Computed values

r²SCAN predicts that cubic ZrAgAu4 [F-43m] (keeping the ZrAgCu4 lattice) (remark: without LO-TO splitting) has an ω_max(Γ) of 439 cm-1.

r²SCAN predicts that trigonal MoPt2Au2 [P-3m1] (remark: without LO-TO splitting) has an ω_max(Γ) of 233 cm-1.

rVV10 gives ScInS3 [P21/m] (+1.5% uniaxial strain along [010]) (remark: without LO-TO splitting) an ω_max(Γ) of 354 cm-1.

PBEsol gives tetragonal Hf3Rh2Cu [P4/mmm] (keeping the Hf3Co2Cu lattice) (remark: without LO-TO splitting) an ω_max(Γ) of 182 cm-1.